crystal; space group; theory; volume [Å³/atom]
Bi3ScS6; R-3; r²SCAN+rVV10; 26.1
As2Cd2Sr; P6_3/mmc, #194; r²SCAN+rVV10; 25.7
Zr5Cd4PbB8; P-3m1; r2SCAN meta-GGA; 14.6
Fe15Pd44C; P4/m; r2SCAN meta-GGA; 14.3